Calculated properties

CsGaSe<sub>2</sub> (space group C2/c), neutral V<sub>Ga</sub> center, 32-atom supercell, referenced to the pure elements by PBEsol → defect formation enthalpy ΔH<sub>f</sub> 3.55 eV
Cs<sub>2</sub>Li<sub>2</sub>HfSe<sub>4</sub> (space group C222), Ba<sub>Cs</sub> center, 1/8 substitution by r2SCAN+D3(BJ) → net spin magnetic moment per cell 1 μ_B, largest on-site spin moment 0.182 μ_B
Ti6NiAl2 (space group P-62m), neutral Ti vacancy (14-fold site), 27-atom cell, from the pure elements by r2SCAN+rVV10 (remark: doubtful: it includes the strain energy of another functional's geometry) → defect formation enthalpy ΔH<sub>f</sub> 3.14 eV
HfTe (space group P4/nmm), Mo<sub>Hf</sub> center, 1/16 substitution by r2SCAN+SOC → N(E) within ~0.4 eV of E<sub>F</sub> 0.504 states/eV per atom
Pt<sub>2</sub>NiAg(11-20) (space group R-3m), 4.1 Å thin film by PBEsol → N(E) within ~0.2 eV of E<sub>F</sub> 1.218 states/eV per atom, spin polarization near the Fermi level -64.04 %, largest on-site spin moment 0.943 μ_B
CaCoPdGe<sub>2</sub>(100) (space group I-4m2), 6.1 Å thin film by PET-OMat-S (machine-learned potential) → surface formation energy 1.06 J/m2
Ti<sub>4</sub>In<sub>3</sub>(10-11) (space group P6<sub>3</sub>/m), 7.8 Å thin film by LDA (remark: doubtful: it includes the strain energy of another functional's geometry) → surface formation energy 1.68 J/m2
ordered Ba<sub>0.5</sub>Sr<sub>0.5</sub>Ge (space group Pmc2<sub>1</sub>), neutral V<sub>Ba</sub> center, simulation box of 32 atoms by r2SCAN (remark: doubtful: the result may have an error that comes from the set-up or the analysis) → average outward breathing displacement of the defect's nearest neighbours -0.047 Å
Ca2MgAsSb (space group Cmc21), Na substituting for Ca (9-fold site), 1 in 12 by PET-OMat-S (machine-learned potential) → substitution energy 1.51 eV
Fe<sub>3</sub>ZnAl<sub>4</sub> (space group P4/mmm), neutral C<sub>i</sub> center, simulation box of 32 atoms by r2SCAN (remark: doubtful) → largest atomic shift in the host crystal 0.478 Å
Ni6ZnCdO14 (space group R3) by PET-OMAD-S (machine-learned potential) → K<sub>0</sub> 101 GPa
Ru<sub>2</sub>Al<sub>3</sub> (space group I4/mmm), Ga<sub>Ru</sub> center, 1/18 substitution by OFR2 → N(E) within ~0.4 eV of E<sub>F</sub> 0.263 states/eV per atom
Ta2AuAl (space group P4/mmm), (110) surface, 6.0 Å film by r2SCAN → vacuum work function 4.05 eV
FePt<sub>2</sub>Ni<sub>8</sub>, (100) film, thickness t ≈ 12 Å (ordered-cell indices), Pd substitution at the outermost Pt sites by r2SCAN → net magnetic moment μ 0.87 μB per atom
Ba2IrO6 (space group Fm-3m) by mBEEF → N(E) within ~0.2 eV of E<sub>F</sub> 0.669 states/eV per atom
SrMg<sub>6</sub>Zn<sub>4</sub> (space group P-6m2), Ca<sub>Mg</sub> center (12-fold site), 1/18 substitution by PET-OMat-S (machine-learned potential) → substitution energy 0.00 eV
CaRuO<sub>3</sub>(11-20) (space group R-3c), 8.2 Å thin film by r2SCAN (remark: doubtful) → surface formation energy 1.32 J/m2
Zr<sub>2</sub>RhPt<sub>3</sub>Si<sub>4</sub> (space group P-4m2) by r2SCAN → N(E) within ~0.4 eV of E<sub>F</sub> 0.232 states/eV per atom
Ag2HgSiSe2Te2 (space group C2) by HSE06 → calculated largest energy gap near the Fermi level 0.894 eV, calculated energy gap between occupied and unoccupied states 0.894 eV
Ag<sub>3</sub>Al, (11-20) film, about 9 Å thick, with gold in place of the outermost silver by PBEsol → N(E) within ~0.2 eV of E<sub>F</sub> 0.309 states/eV per atom
Sc<sub>3</sub>CoCu<sub>2</sub>(010) (space group Cmmm), 13.4 Å thin film by HSE12s (remark: doubtful: it includes the strain energy of another functional's geometry) → surface formation energy 1.28 J/m2
Au<sub>3</sub>Cu<sub>5</sub> (space group Cmmm) by PET-MAD-S 1.6 (machine-learned potential) → atomic volume 13.9 Å³/atom
Hf<sub>2</sub>TaS<sub>5</sub>Te (space group Cm) by rVV10 → ΔH<sub>f</sub> -1.33 eV per atom
Sc2In2GaN5 (space group Immm) by LDA → calculated band gap E<sub>g</sub> 0.93 eV